HSE06 hybrid DFT run on Rh3CuZn2, (010)-oriented film, ~13 Å thick ({110} of the parent cubic lattice), outermost Cu replaced by Ni finished: density of electronic states g(E) within roughly 0.2 eV on either side of the Fermi level = 0.426 states/eV per atom, spin polarization near E_F = -24.62 %, largest local spin magnetic moment μ_spin = 1.423 μB
DFT (PBEsol) run on MgBi2 (space group C2/m) finished: density of electronic states g(E) within roughly 0.2 eV on either side of the Fermi level = 0.415 states/eV per atom
r2SCAN meta-GGA run on HfRhAs, (10-10)-oriented film, around 11 Å in thickness, indices relative to the ordered structure's axes, outermost Hf exchanged for Cr finished: density of electronic states g(E) within roughly 0.2 eV on either side of the Fermi level = 0.562 states/eV per atom, spin polarization near E_F = 0.35 %, largest local spin magnetic moment μ_spin = 3.699 μB
r2SCAN meta-GGA run on Ba3Sr2Ca (space group Cmmm) finished: density of electronic states g(E) within roughly 0.2 eV on either side of the Fermi level = 1.373 states/eV per atom
HSE06 hybrid DFT run on Sr7Ca3 (space group P-1), (001) surface, 10.2 Å film finished: density of electronic states g(E) within roughly 0.2 eV on either side of the Fermi level = 1.075 states/eV per atom
DFT (PBEsol) run on Ti2NbRu3 (space group P4/mmm) finished: density of electronic states g(E) within roughly 0.2 eV on either side of the Fermi level = 0.584 states/eV per atom, shear modulus (VRH average) = 100.3 GPa, Hill-averaged Young's modulus = 264.4 GPa, elastic stiffness coefficient c11 = 402.3 GPa, elastic stiffness coefficient c12 = 144.1 GPa, elastic stiffness coefficient c13 = 175.7 GPa
optB86b-vdW run on D019 MoIr3, (0001) slab, 8.7-Å-thick slab finished: density of electronic states g(E) within roughly 0.2 eV on either side of the Fermi level = 0.797 states/eV per atom
DFT (PBEsol) run on AuAl8 (space group I4/mmm), (001) slab, 8.0-Å-thick slab finished: density of electronic states g(E) within roughly 0.2 eV on either side of the Fermi level = 0.457 states/eV per atom
TASK run on Cs2OsCl6 (space group Fm-3m) finished: density of electronic states g(E) within roughly 0.2 eV on either side of the Fermi level = 0.824 states/eV per atom, spin polarization near E_F = -100 %, largest local spin magnetic moment μ_spin = 1.635 μB
r²SCAN+SOC run on BaCa (space group P4/nmm), (100) slab, 11.7-Å-thick slab finished: density of electronic states g(E) within roughly 0.2 eV on either side of the Fermi level = 1.327 states/eV per atom
N12 run on Zr2Fe3Si (space group P63/mmc), (10-10) surface, 12.8 Å film finished: density of electronic states g(E) within roughly 0.2 eV on either side of the Fermi level = 0.870 states/eV per atom, spin polarization near E_F = -21.98 %, largest local spin magnetic moment μ_spin = 2.093 μB
DFT (PBEsol) run on BaPd5Ga2 (space group Immm), (100) slab, 9.9-Å-thick slab finished: density of electronic states g(E) within roughly 0.2 eV on either side of the Fermi level = 0.320 states/eV per atom